DFT results

With LDA, we obtain for a neutral Mo-on-S antisite defect (site 6 of 7) in trigonal TiMo3S7Te (space group P3m1) (36-atom supercell) an electronic DOS in a window of about ±0.4 eV centered on the Fermi energy of 0.447 states/eV per atom.

Calculations on a neutral Yb monovacancy (14-fold site) in tetragonal Yb5Cu2Cd (space group I4/mcm) (32-atom supercell) with N12 (remark: doubtful) yield an electronic DOS in a window of about ±0.4 eV centered on the Fermi energy of 0.576 states/eV per atom.

With HSE06, we obtain for Ni substituting for Rh in W2RhCo (space group I4/mmm) (1 in 8) an electronic DOS in a window of about ±0.4 eV centered on the Fermi energy of 0.383 states/eV per atom.

Calculations on a neutral La vacancy (site 4 of 4) in MgLa9Sn2 (space group P4/mmm) (24-atom cell) with r²SCAN+SOC yield an electronic DOS in a window of about ±0.4 eV centered on the Fermi energy of 1.230 states/eV per atom.

With r2SCAN, we obtain for trigonal TaCo2P2 (space group P-3m1) an electronic DOS in a window of about ±0.4 eV centered on the Fermi energy of 0.531 states/eV per atom.

Calculations on a W dopant on a Sc site in rhombohedral ScHCl (space group R-3m) (1 of 8 replaced) with HSE06+D3(BJ) yield an electronic DOS in a window of about ±0.4 eV centered on the Fermi energy of 0.177 states/eV per atom.

With HSE06, we obtain for a neutral Cu monovacancy in cubic copper(I) tetrathiophosphate (space group P-43m) (32-atom supercell) an electronic DOS in a window of about ±0.4 eV centered on the Fermi energy of 0.325 states/eV per atom.

With HSE12s+SOC, we obtain for a neutral Zr monovacancy in trigonal Zr3Ni4Si2 (space group P31m) (27-atom supercell) an electronic DOS in a window of about ±0.4 eV centered on the Fermi energy of 0.528 states/eV per atom.

With r2SCAN, we obtain for a neutral Hf vacancy in Ti2Al2Hf2C5 (space group R-3m) (33-atom cell) (remark: doubtful: the average over energy may be far from the value at the Fermi level itself, and can even change the other way) an electronic DOS in a window of about ±0.4 eV centered on the Fermi energy of 0.198 states/eV per atom.

With r2SCAN, we obtain for a neutral N interstitial defect in monoclinic Cu2RhSe4 (space group P2/m) (28-atom supercell) an electronic DOS in a window of about ±0.4 eV centered on the Fermi energy of 0.360 states/eV per atom.

With r2SCAN, we obtain for rhombohedral Sc2Rh3Sn2 (space group R3m) an electronic DOS in a window of about ±0.4 eV centered on the Fermi energy of 0.396 states/eV per atom.

With r2SCAN, we obtain for a neutral Pt monovacancy (next to 4 Ag and 8 Pt) in tetragonal Pt3Ag5 (space group P4/mmm) (32-atom supercell) an electronic DOS in a window of about ±0.4 eV centered on the Fermi energy of 0.645 states/eV per atom.

With PBEsol, we obtain for a Bi dopant on a Sn site (site 2 of 3) in orthorhombic La2IrSn8 (space group Cmmm) (1 of 24 replaced) an electronic DOS in a window of about ±0.4 eV centered on the Fermi energy of 0.462 states/eV per atom.

With r2SCAN, we obtain for a P dopant on a Si site (site 4 of 5) in rhombohedral Mo3Si5C8 (space group R3m) (5% P-doped) an electronic DOS in a window of about ±0.4 eV centered on the Fermi energy of 0.361 states/eV per atom.

Calculations on a neutral Co vacancy (site 4 of 4) in Ta2NbWCo8 (space group P3m1) (36-atom cell) with r²SCAN+rVV10 yield an electronic DOS in a window of about ±0.4 eV centered on the Fermi energy of 1.096 states/eV per atom, a spin polarization near EF of -21.24 %, a total magnetic moment per cell of 41.81 Bohr magnetons and a largest atomic spin magnetic moment of 1.834 Bohr magnetons.

Calculations on a neutral Cu monovacancy in rhombohedral Sr3Rh2Cu (space group R-3c) (24-atom supercell) with vdW-DF-cx yield an electronic DOS in a window of about ±0.4 eV centered on the Fermi energy of 0.690 states/eV per atom.

With r2SCAN, we obtain for a neutral Cu monovacancy (site 2 of 2) in orthorhombic Ti4AgCu3Al4 (space group Amm2) (36-atom supercell) an electronic DOS in a window of about ±0.4 eV centered on the Fermi energy of 0.532 states/eV per atom, a spin polarization near EF of -1.30 %, a total magnetic moment per cell of 15.82 Bohr magnetons and a largest atomic spin magnetic moment of 1.225 Bohr magnetons.

Calculations on triclinic Ca5Pd2 (space group P-1) with r²SCAN+rVV10+SOC yield an electronic DOS in a window of about ±0.4 eV centered on the Fermi energy of 0.571 states/eV per atom.

With LDA, we obtain for tetragonal Mg9In2Al (space group P4/mmm) an electronic DOS in a window of about ±0.4 eV centered on the Fermi energy of 0.390 states/eV per atom.

With r2SCAN, we obtain for a Cu dopant on a Mg site (site 1 of 2) in tetragonal Mg2ZrFeRh4 (space group P4/mmm) (1 of 8 replaced) an electronic DOS in a window of about ±0.4 eV centered on the Fermi energy of 0.358 states/eV per atom, a spin polarization near EF of -9.21 %, a total magnetic moment per cell of 17.32 Bohr magnetons and a largest atomic spin magnetic moment of 3.494 Bohr magnetons.

With r²SCAN+D3(BJ)-ATM, we obtain for tetragonal Pd15CuIn4 (space group P4/mmm) an electronic DOS in a window of about ±0.4 eV centered on the Fermi energy of 0.742 states/eV per atom.

With HISS, we obtain for MAX-phase Ti2GaC an electronic DOS in a window of about ±0.4 eV centered on the Fermi energy of 0.247 states/eV per atom.

With HSE06, we obtain for tetragonal Ca2NbNi3As4 (space group P-4m2) an electronic DOS in a window of about ±0.4 eV centered on the Fermi energy of 0.356 states/eV per atom.

With r²SCAN-L, we obtain for a neutral Au vacancy in PtPd3Au2 (space group P4/mmm) (24-atom cell) an electronic DOS in a window of about ±0.4 eV centered on the Fermi energy of 1.194 states/eV per atom.